First-principles data

Task: estimate the MACE-MPA-0 (machine-learned potential) result for a bismuth-on-arsenic substitution (BiAs) in Nb2CAs MAX phase (1 out of 8).
Answer: substitution energy 1.9 eV

Q: What does r2SCAN meta-GGA give for SnFe3 [#225] (remark: doubtful: it includes the strain energy of another functional's geometry)?
A: The enthalpy of formation is 0.2 eV atom⁻¹.

Task: estimate the DFT (PBEsol) result for Hg2ZnMg3O6 [#5].
Answer: bulk modulus 113 GPa

Task: estimate the PBE+D3(BJ) result for a sulfur-on-selenium substitution (SSe) in BiSb3SeTe5 [#8] (1 out of 4).
Answer: a-axis length 7.362 Å, lattice parameter b 4.251 Å, unit-cell parameter c 19.93 Å, mean dopant-site bond length (CN = 6) 2.949 Å and change in cell volume per atom -0.455 %

Task: estimate the revPBE result for K substituting for Sr in Sr2HfZrO6 [I4/m] (1 in 8) (remark: doubtful: it includes the strain energy of another functional's geometry).
Answer: substitution energy 4.3 eV

Task: estimate the DFT-LDA result for the (10-10) face of ordered Zr0.5Ti0.5N [#166] (d_slab = 3.6 Å) (remark: doubtful: it includes the strain energy of another functional's geometry).
Answer: E_surf 3.2 J m⁻²

Task: estimate the DFT-LDA result for AlGa2ScO6 [#8].
Answer: Ga–neighbour distance averaged over the 4 closest atoms 1.833 Å

Task: estimate the rev-vdW-DF2 result for the (110) face of WGeSi [#107] (d_slab = 4.6 Å).
Answer: vacuum work function 4.7 eV

Task: estimate the DFT (PBEsol) result for the (001) face of ReSTe [#216] (d_slab = 15.0 Å).
Answer: average nearest-neighbor distance ⟨d_NN⟩ 2.466 Å, slab thickness d between the centres of the outermost atoms 13.20 Å and smallest interatomic separation 2.274 Å

Q: What does LAK give for the (010) face of BaNCSCl [#11] (d_slab = 9.3 Å) (remark: doubtful: it includes the strain energy of another functional's geometry)?
A: The E_surf is 0.4 J m⁻².

Q: What does PET-OMat-S (machine-learned potential) give for VInO3 [#161]?
A: The bulk modulus is 172 GPa.

Task: estimate the r2SCAN meta-GGA result for the (10-10) face of 4H-SiC [#186] (8.0-Å-thick slab passivated with hydrogen).
Answer: electron affinity χ 2.1 eV